Computed values

a-In–Ga–Zn–O with cation ratio In:Ga:Zn = 1:1:4, Zn atom (bonded to 4 O at 1.90 to 2.09 Å), defect-free, quenched sample 6 by r²SCAN (remark: such values missed their lab check; a learned potential made the glass) -> ⁶⁷Zn C_Q 40.8 MHz, quadrupolar asymmetry parameter η_Q 0.11
amorphous In-Zn mixed oxide with a molar In-to-Zn ratio of 5:1, In atom (bonded to 6 O; 3.73 Å from the defect) at an O vacancy holding two H (charge 0; as two H on metals; the missing O was bonded to 3 In; nearest metals In at 1.8 Å, In at 2.2 Å, In at 2.3 Å, In at 3.1 Å and In at 3.3 Å) by HSE06 on r2SCAN geometries (remark: such values missed their lab check, which had only other elements; a learned potential made the glass; includes a lasting rearrangement of the glass) -> quadrupole coupling constant C_Q of ¹¹⁵In -114 MHz
wurtzite GaN in P63mc, As on N's site next to Cd on Ga's site, in its lowest form at each charge by HSE06 (remark: its two charges lie on unlike sites or axes; a charge isn't stable at this strain; not checked against measurements) -> defect level E(+1/0) − E_v, (001) biaxial strain of -2% -0.095 eV
amorphous SiO2 with 4.1 OH/nm², reaction O-H* + O-PCl2* → (O)2PCl* + HCl (later ligand exchange; following O-H* + PCl3 → O-PCl2* + HCl; the grafted P is bonded to one O of the surface), 1.45 nm² cell by RPBE//r2SCAN+rVV10 (remark: not checked against measurements; one patch of a glass that a learned potential made) -> net reaction energy to the desorbed, separated products -0.12 eV, ΔE_rxn (separated products, best site found) 0.09 eV, reaction energy, final state = products on the surface before desorption -0.18 eV, energy of desorption of the gaseous product 0.06 eV
outward F diffusion step at the NiSi(010) surface terminated by Ni and Si, axes b < a < c, the most weakly bound atom of an adsorbed layer of 5.2 F atoms/nm² (3 per cell), with the others left on the surface, from its most stable site up to 2.15 Å deep to that on the surface by rev-vdW-DF2 (remark: not checked against measurements; a host atom moved far off its site; metastable, as a structure with a displaced host atom lies lower; the saddle leads to a state with a displaced host atom; not the effective barrier, as the route passes a lower minimum that would trap the atom) -> energy of the saddle point relative to the starting site, without zero-point energy 0.09 eV
clean rutile TiO2(110), ordered monolayer of the thiol C6HF5S (R-SH → RS* + H*, R = pentafluorophenyl, H* on a surface anion), 3.49 molecules per nm², 2 per cell by rev-vdW-DF2 (remark: sensitive to the slab's thickness; not every molecule is bonded to the surface; protons moved, so the layer isn't quite the equation's product) -> mean number of surface anchoring bonds 1 per molecule, adsorbate–surface F–Ti bond length 2.36 angstrom, adsorbate–surface S–Ti bond length 2.42 angstrom
protolytic elimination of HCl from WCl2F3 + HF to form WClF4 in the gas phase by transition-state theory with Eckart tunneling on r2SCAN-D4//ωB97X-D3(BJ) (remark: the same calculation in ωB97M-V missed its lab check on rates; overstated, as the saddle lies below the reactants; strong spin-orbit coupling is left out) -> log10(k_∞/cm³ molecule⁻¹ s⁻¹) at 100 °C -9.7, log10(k_∞/cm³ molecule⁻¹ s⁻¹) at 200 °C -10.4, log10(k_∞/cm³ molecule⁻¹ s⁻¹) at 300 °C -10.9, log10(k_∞/cm³ molecule⁻¹ s⁻¹) at 400 °C -11.2
amorphous In-Zn oxide (In:Zn = 1:1), O atom (bonded to 3 In and 2 Zn; 2.92 Å from the defect) at interstitial H (charge -1; as a hydroxyl; nearest metals Zn at 2.3 Å, Zn at 2.5 Å, In at 2.8 Å, Zn at 3.3 Å and In at 3.3 Å) by r²SCAN (remark: not checked against measurements; a learned potential made the glass; it may ionize in a larger cell; metals trap two of the electrons, and in HSE06 such forms are almost never as stable as charge +1; without the cell's charged background, about 0.2 eV higher per unit of positive charge; with the core hole its sign may differ) -> initial-state contribution to the O 1s binding energy shift from the average over O atoms in the defect-free film -0.17 eV, initial-state ΔBE(O 1s) vs. the same atom without the defect -0.02 eV